Simulation summary

| crystal | method | remark | result |
|---|---|---|---|
| the reaction HI* + Cl* → HCl* + I* on Cu(111) | harmonic transition-state theory on rev-vdW-DF2 | this method missed its lab check on barriers; no saddle, as the path falls straight to the products | log10 of the forward rate constant in site⁻¹ s⁻¹ at 200 °C and unit coverages 13.0; log10 of the forward rate constant in site⁻¹ s⁻¹ at 300 °C and unit coverages 12.7; log10 of the forward rate constant in site⁻¹ s⁻¹ at 400 °C and unit coverages 12.5; log10(k_rev/s⁻¹) at 300 °C, per site at unit coverages 8.0 |
| the reaction C2H4* → CH2CH* + H* on W(110) | harmonic transition-state theory on rev-vdW-DF2 | this method missed its lab check on barriers | log10(k1/s⁻¹), forward step, T = 200 °C 11.0; log10(k1/s⁻¹), forward step, T = 300 °C 11.4; log10(k1/s⁻¹), forward step, T = 400 °C 11.7; log10(k_rev/s⁻¹) at 300 °C, per site at unit coverages 4.8; log10 of the reactive sticking probability at 300 °C 0.0 |
| Ir(C2H5)Cl2* → IrCl2* + C2H5* on Ir(111) | harmonic transition-state theory on rev-vdW-DF2 | this method missed its lab check on barriers; only an estimate, as no saddle converged | log10(k1/s⁻¹), forward step, T = 200 °C 8.7; log10(k1/s⁻¹), forward step, T = 300 °C 9.3; log10(k1/s⁻¹), forward step, T = 400 °C 9.8 |
| elementary step CH2N* + * → HCN* + H* on Rh(111) | harmonic transition-state theory on rev-vdW-DF2 | this method missed its lab check on barriers | log10(k1/s⁻¹), forward step, T = 200 °C 5.4; log10(k1/s⁻¹), forward step, T = 300 °C 6.8; log10(k1/s⁻¹), forward step, T = 400 °C 7.8; log10(k_rev/s⁻¹) at 300 °C, per site at unit coverages 6.5 |